Q: What does B2GP-PLYP-D3(BJ)//ωB97X-D3(BJ) give for the gas-phase ion-pair formation e⁻ + Mo(PMe3)2 → Mo(PMe3)⁻ + PMe3⁺ + e⁻ (remark: not checked against measurements; spin-contaminated; an electronic state is unsure)?
A: The thermochemical threshold energy at 0 K is 8.90 eV.

Q: What does B2GP-PLYP-D3(BJ)//ωB97X-D3(BJ) give for the electron-induced dipolar dissociation of gaseous YHCl2 into H⁻ and YCl2⁺ (remark: not checked against measurements)?
A: The thermochemical threshold energy at 0 K is 8.97 eV.

Task: estimate the PBE0-D3(BJ)//ωB97X-D3(BJ) result for the gas-phase dissociative electron attachment e⁻ + ZnHPh → ZnPh + H⁻ (remark: not checked against measurements).
Answer: thermochemical threshold energy at 0 K 2.63 eV

Task: estimate the CCSD(T)//ωB97X-D3(BJ) result for the gas-phase ion-pair formation e⁻ + PtOBr2 → PtBr2⁺ + O⁻ + e⁻ (remark: not checked against measurements; a ground state's spin is unsure).
Answer: thermochemical threshold energy at 0 K 11.18 eV

Q: What does CCSD(T)//ωB97X-D3(BJ) give for the BHCl + F⁺ + 2e⁻ channel in the electron ionization of gas-phase BHFCl (remark: not checked against measurements)?
A: The thermochemical threshold energy at 0 K is 24.53 eV.

Q: What does CCSD(T)//ωB97X-D3(BJ) give for the electron-induced dipolar dissociation of gaseous POBr2 into O⁻ and PBr2⁺ (remark: not checked against measurements)?
A: The thermochemical threshold energy at 0 K is 11.82 eV.

Task: estimate the r²SCAN-D4//ωB97X-D3(BJ) result for the dissociative (e,2e) ionization of gas-phase MgCl(NCO) to NCO⁺ and neutral MgCl (remark: not checked against measurements).
Answer: thermochemical threshold energy at 0 K 16.28 eV

Q: What does PBE0-D3(BJ)//ωB97X-D3(BJ) give for the gas-phase dissociative electron attachment e⁻ + CHClI2 → CClI2⁻ + H (remark: not checked against measurements)?
A: The thermochemical threshold energy at 0 K is 1.52 eV.

Task: estimate the B2GP-PLYP-D3(BJ)//ωB97X-D3(BJ) result for the gas-phase ion-pair formation e⁻ + CH3CHFCH3 → iPr⁺ + F⁻ + e⁻ (parent molecule: 2-fluoropropane) (remark: not checked against measurements).
Answer: thermochemical threshold energy at 0 K 8.79 eV

Q: What does B2GP-PLYP-D3(BJ)//ωB97X-D3(BJ) give for the gas-phase EI fragmentation pathway CuCl(C2H4) + e⁻ → [CuCl]⁺ + C2H4 + 2e⁻ (remark: not checked against measurements)?
A: The thermochemical threshold energy at 0 K is 11.88 eV.

Q: What does B2GP-PLYP-D3(BJ)//ωB97X-D3(BJ) give for the gas-phase dissociative electron attachment e⁻ + SbFCl2 → SbFCl + Cl⁻ (remark: not checked against measurements)?
A: The thermochemical threshold energy at 0 K is -0.07 eV.

Task: estimate the B2GP-PLYP-D3(BJ)//ωB97X-D3(BJ) result for electron-impact polar dissociation of BeO gas to O⁻ + Be⁺ (remark: not checked against measurements).
Answer: thermochemical threshold energy at 0 K 12.15 eV

Task: estimate the CCSD(T)//ωB97X-D3(BJ) result for the Ag(CO) + Cl⁺ + 2e⁻ channel in the electron ionization of gas-phase AgCl(CO) (remark: not checked against measurements).
Answer: thermochemical threshold energy at 0 K 17.13 eV

Task: estimate the CCSD(T)//ωB97X-D3(BJ) result for the gas-phase dissociative ionization e⁻ + InH2(OiPr) → InH(OiPr)⁺ + H + 2 e⁻ (remark: not checked against measurements).
Answer: thermochemical threshold energy at 0 K 9.67 eV

Q: What does ωB97M-V//ωB97X-D3(BJ) give for the gas-phase dissociative ionization e⁻ + Ru(acac)(CO) → Ru(acac)⁺ + CO + 2 e⁻ (acac: acetylacetonato) (remark: not checked against measurements)?
A: The thermochemical threshold energy at 0 K is 8.79 eV.

Task: estimate the ωB97M-V//ωB97X-D3(BJ) result for the gas-phase dissociative ionization e⁻ + PO(OMe)2 → PO(OMe) + OCH3⁺ (rearranged) + 2 e⁻ (remark: not checked against measurements).
Answer: thermochemical threshold energy at 0 K 8.88 eV